Simulation summary

Task: estimate the r²SCAN result for BaSr2LaIn4 (space group R-3m).
Answer: elastic modulus c11 66.4 GPa, elastic modulus c12 21.9 GPa, elastic modulus c13 14.9 GPa, elastic modulus c33 65.1 GPa, elastic modulus c44 16.4 GPa and elastic modulus c14 -10.8 GPa